Computed values

Calculations on a Nb_Mg center in periclase (MgO) with DD-RSH-CAM yield a most positive stable charge state of 3 e and a lowest value of q among the stable charge states of 0.00 e. Calculations on the recoil ejection of Cl from the surface of initially bare TiN(100), then modified (N replaced by 3 Cl: 1.4 per nm²) (kick along the outward normal to the Cl atom, which has 1 Cl-Ti bond to the surface and is outermost, 0.71 nm² cell at 0 K, one trajectory after a recoil of 4.37 eV) with r2SCAN molecular dynamics (remark: the fragment may still share charge with the slab where its flight was stopped) yield a force pulling the Cl atom back toward the surface at 10.64 fs of 2.06 eV/Å, a force pulling the Cl atom back toward the surface at 23.6 fs of 1.79 eV/Å, a force pulling the Cl atom back toward the surface at 39.05 fs of 1.15 eV/Å, a force pulling the Cl atom back toward the surface at 55.89 fs of 0.62 eV/Å and a force pulling the Cl atom back toward the surface at 72.73 fs of 0.32 eV/Å. Calculations on the gas-phase reaction MgPh2 → MgPh + Ph with ωB97M-V//PBE0-D3(BJ) (remark: not checked against measurements) yield a bond dissociation energy at 298 K (as an enthalpy) of 310.5 kJ mol⁻¹, a ΔG_r at 298 K and 1 bar of 260 kJ mol⁻¹, a ΔG_r at 500 K and 1 bar of 223 kJ mol⁻¹ and a ΔG_r at 700 K and 1 bar of 187 kJ mol⁻¹. Calculations on the etch step CHF3(g) → CHF2 (on 2 Ru) + F (on 1 Al and 1 Ru) (CHF3 breaking its C-F bond) on clean (110) surface of RuAl (1.00 nm² cell) with r2SCAN+rVV10 (remark: not checked against measurements; r2SCAN+rVV10's magnetism here may be an artefact) yield an E_ads before reaction (negative = bound) of -0.24 eV and a reaction energy ΔE_r from the isolated reactants to the product of -1.28 eV. With PBE0-D3(BJ)//ωB97X-D3(BJ), we obtain for dissociative electron capture by gaseous CHClI to give CHI + Cl⁻ (remark: not checked against measurements; a ground state's spin is unsure) a thermodynamic threshold (T = 0 K) of 0.46 eV. Calculations on the reaction SiHOC(CH3)(CHC(CH3)(O))* → SiOC(CH3)(CHC(CH3)(O))* + H* on Ni(111) with rev-vdW-DF2 (remark: this method missed its lab check) yield an intrinsic activation energy of the surface step, from the adsorbed reactant of 0.44 eV. With one-shot HSE06 on r2SCAN+rVV10 orbitals and geometries, we obtain for a freestanding (101)-oriented HfO₂ thin film 8 cation layers thick, cut from the ferroelectric orthorhombic Pca2_1 phase (polar axis c, with 3 HF taken up on each face per 36 Å² cell) (remark: not checked against measurements; it may have no barrier to the lower form; sensitive to the arrangement of H; only metastable) an ionization energy shift with respect to the bare film (referenced to the bulk band edge, average of both faces) of 0.80 eV. With r2SCAN+rVV10, we obtain for a free-standing (001) film of 12 cation layers cut from tetragonal (P42/nmc) ZrO2 (indexed on a 3.6 × 3.6 × 5.2 Å cell, bare) (remark: not checked against measurements) an average Bader charge per cation in cation layer 1 from each surface, both sides averaged of 2.60 e, an average Bader charge per cation in cation layer 2 from each surface, both sides averaged of 2.67 e, an average Bader charge per cation in cation layer 3 from each surface, both sides averaged of 2.68 e, an average Bader charge per cation in cation layer 4 from each surface, both sides averaged of 2.68 e, an average Bader charge per cation in cation layer 5 from each surface, both sides averaged of 2.68 e and an average Bader charge per cation in cation layer 6 from each surface, both sides averaged of 2.68 e. With LAK on r2SCAN geometries, we obtain for an O atom (bonded to 2 In and 1 Zn at 1.90 to 2.13 Å) in amorphous InGaZnO_x (In/Ga/Zn molar ratio 2/1/1) (defect-free, quenched sample 3) (remark: such values missed their lab check; a learned potential made the glass) a C_Q (e²qQ/h) of ¹⁷O of 5.07 MHz. With optB88-vdW//rev-vdW-DF2, we obtain for (CH₃)₃CNH on the (110) surface of molybdenum (remark: the same calculation in rev-vdW-DF2 missed its lab check) a formation energy taking CH₄(g), NH₃(g) and H₂(g) as reference states of 1.04 eV. With r2SCAN-D4/SMD//B3LYP-D4, we obtain for the H₃O⁺-promoted hydrolysis of the Si–N bond of the Si3N4 model cluster Si(NHSiH₃)(NH₂)₂-NH₂ in water (3 further explicit waters, etchant at 1 mol/L, an alternative to the lowest path found, associative path) (remark: this method missed its lab check; ωB97M-V's Si-N barriers are far below those from measured etch rates) a Gibbs energy of activation at 25 °C taken as the largest increase from the reactants or any preceding minimum of 34.7 kJ mol⁻¹. With PBE0-D3(BJ), we obtain for gaseous BCl2(OtBu) a dipole moment of the molecule, μ of 3.06 D, an E(HOMO) of -8.60 eV, a theoretical E_LUMO − E_HOMO of 8.29 eV, an E_ZPE of 350.5 kJ mol⁻¹, a S° at T = 298 K of 404 J/(mol K) and a wavenumber of the strongest IR-active mode in the harmonic approximation of 1425 cm⁻¹. Calculations on Zn diffusion along the Σ9 (221)[1-10] symmetric tilt grain boundary in fcc Cu with r2SCAN meta-GGA (remark: this method missed its lab check) yield a segregation energy relative to the most stable site in bulk Cu (negative = favourable) of -0.05 eV. Calculations on a single Pd adatom on Ag(111) with r2SCAN+rVV10 yield a minimum adatom–Ag distance at the TS of the lowest-barrier hop of 2.58 Å, a Δz from the clean surface's topmost atom, at the saddle point of the hop with the lowest activation energy of 1.92 Å, a Bader partial charge at the lowest-barrier hop's transition state of -0.17 e and a magnitude of the adatom's Hirshfeld magnetic moment (spin only) at the easiest hop's transition state of 0.00 Bohr magnetons. Calculations on vanadium at the Ca position in alpha-CaF₂ with r2SCAN meta-GGA (remark: this charge state isn't settled) yield a Bader charge of the V atom in charge state -2 of 0.36 e. With HSE06-D3(BJ)//r2SCAN+rVV10, we obtain for the reaction Mo(CO)6 → Mo(CO)5* + CO at a full inhibitor layer of (dimethylamino)dimethyl(octyl)silane (bound by SiMe2(nOct)(NMe2) + H* → SiC10H23* + C2H7N; 2.7 per nm²), less one molecule per cell, on OH-terminated amorphous Al₂O₃ (7.2 OH nm⁻²) (1.11 nm² cell) (remark: not checked against measurements; one patch of a glass that a learned potential made; the slab has a lower form) an energy of the adsorbed products relative to the separated reactants of 0.57 eV. With rev-vdW-DF2, we obtain for Sb_Sn in free-standing monolayer 1T-SnS₂ (remark: a lower bound, as the guest's own compounds aren't counted; not checked against measurements) a formation energy of the neutral defect (Sn-rich, Sb from solid Sb) of 1.04 eV and a formation energy of the neutral defect (S-rich, Sb from solid Sb) of -0.07 eV. With r2SCAN+rVV10, we obtain for the reaction Si-H + HCl → Si-Cl + H2 of one molecule with one Si-H bond in amorphous Si₃₆N₂₂C₂₈H₅₄ (SiCN:H, [H] = 39 at.%) (at one 1.5 Å bond picked for a low transition state, with the attacked Si bonded to 1 H, 2 N and 1 C, and the leaving H to 1 Si) (remark: this method missed its lab check on reaction energies; the glass is a bond-switching model) an E_products − E_reactants (free molecule and empty glass as reactants, byproduct removed to the gas phase) of -0.85 eV. With r2SCAN+rVV10 on rescaled rev-vdW-DF2 geometries, we obtain for Mo in place of one Si atom in the top plane of the Si-terminated hexagonal MoSi2(10-11) surface (remark: the same calculation in rev-vdW-DF2 missed its lab check on pure metals) a Mo-for-Si substitution energy vs. solid molybdenum and silicon of 1.78 eV and an impurity segregation energy, E(this site) − E(same site type 4.5 Å deep) of -0.66 eV. With GGA-PBEsol, we obtain for randomly placed interstitial O atoms in Ni2Si (Pnma) (12.0 per 100 lattice sites) (remark: a cell changed shape, which a film might not allow; not fully relaxed) a r.m.s. atomic displacement √⟨u²⟩ relative to the lattice sites of 0.28 Å, a largest principal strain against the perfect crystal at equal volume (in any cell, uncertain by up to 2 points) of 5.3 %, an average number of Si neighbors per interstitial atom of 2 and an average number of Ni neighbors per interstitial atom of 2.3. Calculations on SiH₄ adsorbed on CsCl-type RuSi(110) with Ru/Si termination with r2SCAN+rVV10//rev-vdW-DF2 (remark: the same calculation in rev-vdW-DF2 missed its lab check; some starts fell apart, so it may be short-lived) yield an adsorption energy (negative values indicate binding) of -1.78 eV. Calculations on the reaction H* + H* → H2(g) (recombinative desorption) at two neighbouring top atoms (Ge-H and Ge-H) on Ge(111) surface with H termination (1.25 nm² cell) with HSE06-D3(BJ)//r2SCAN+rVV10 (remark: not checked against measurements) yield a reaction energy with products at infinite separation of 1.70 eV, a reaction energy to the adsorbed products, before desorption of 1.67 eV and an energy required to desorb the gaseous product of 0.03 eV. Calculations on the gas-phase reaction Ir(acac)(C4H6) → Ir(C4H6) + acac (C4H6: butadiene, acac: acetylacetonato) with a collision-limit estimate on r2SCAN-D4//PBE0-D3(BJ) (remark: not checked against measurements) yield an upper limit of log10 k∞ (k∞ in s⁻¹) at 200 °C of -33.2, an upper limit of log10 k∞ (k∞ in s⁻¹) at 300 °C of -23.6 and an upper limit of log10 k∞ (k∞ in s⁻¹) at 400 °C of -17.0. With B3LYP-D4/C-PCM, we obtain for the third intermediate in the aqueous oxidation of the Ge-Si bond of Ge(OH)3-SiH3 (a cluster model of SiGe) by peracetic acid (3 further explicit waters, etchant at 1 mol/L, multistep oxidation; at this point: with the bond broken and nothing in its place) a Ge–Si(leaving group) distance of 4.433 Å. With LAK on r2SCAN geometries, we obtain for a Ga atom (bonded to 4 O; 3.95 Å from the defect) at an O vacancy holding one H (charge -1; as H on metal; the missing O was bonded to 1 In, 1 Ga and 1 Zn; nearest metals Zn at 1.8 Å, In at 2.3 Å, Ga at 2.8 Å, Zn at 3.2 Å and Ga at 3.5 Å) in amorphous In-Ga-Zn oxide (In:Ga:Zn = 1:3:2) (remark: such values missed their lab check; a learned potential made the glass; metals trap two of the electrons, and in HSE06 such forms are almost never as stable as charge +1; includes a lasting rearrangement of the glass) a ⁷¹Ga quadrupolar coupling constant C_Q of 16.1 MHz. Calculations on HfCp(NMe2)3 adsorbed on 4H-SiC(0001), with one H on each top Si atom (coverage 1.02 per nm², intact) with HSE06-D3//r2SCAN+rVV10 (remark: not checked against measurements) yield an E_ads (negative for stable adsorption) of -0.81 eV. With rev-vdW-DF2, we obtain for HNEt2 adsorbed on bare CoSi2(111), ending in a Si-Co-Si trilayer (coverage 0.91 per nm², intact) a shortest N(adsorbate)-Si(surface) bond length of 2.00 Å. Calculations on the 14 O atoms (those within 4 Å of the defect) at an O vacancy holding one H (charge -1; as H on metal; the missing O was bonded to 1 In and 2 Zn; nearest metals In at 1.7 Å, Zn at 1.8 Å, Zn at 1.9 Å, Zn at 2.5 Å and Zn at 3.2 Å) in amorphous InGaZnO₄ with a low mass density of 5.24 g cm⁻³ with r2SCAN meta-GGA (remark: not checked against measurements; a learned potential made the glass; metals trap two of the electrons, and in HSE06 such forms are almost never as stable as charge +1; without the cell's charged background, about 0.2 eV higher per unit of positive charge) yield a mean initial-state O 1s core-level shift (CLS) in binding energy vs. the same atoms without the defect of -0.02 eV. With B2GP-PLYP-D3(BJ)//ωB97X-D3(BJ), we obtain for the gas-phase dissociative ionization e⁻ + AcOMe → OAc + CH3⁺ + 2 e⁻ (parent molecule: methyl acetate) (remark: this method's mean absolute error is over its lab check's limit) a thermodynamic threshold (T = 0 K) of 13.38 eV. Calculations on gaseous Ta(NtBu)H⁻ (doublet, anion of: (tert-butylimido)hydridotantalum) with r2SCAN-D4//ωB97X-D3(BJ) yield an electronic energy difference E(quartet) − E(doublet) of 0.18 eV. With HSE06-D3//r2SCAN+rVV10, we obtain for SiMe3Cl adsorbed on Si(100)-(2×1), with one NH2 and one H on each dimer, and every NH2 on the same side of the row (coverage 0.85 per nm², intact) (remark: not checked against measurements) an E_ads (negative for stable adsorption) of -0.51 eV. Calculations on Ti on Si's site paired with interstitial Si in TiSi (Pnma) (lowest such form found) with r2SCAN + dilute-defect thermodynamics (remark: not checked against measurements; uses lower magnetic states in which it wasn't relaxed) yield an Arrhenius formation energy at 300 °C at exact stoichiometry of 6.00 eV, an Arrhenius formation energy at 300 °C in Si-rich material (0.2 at.% excess Si) of 7.85 eV and an Arrhenius formation energy at 300 °C in Ti-rich material (0.2 at.% excess Ti) of 4.31 eV.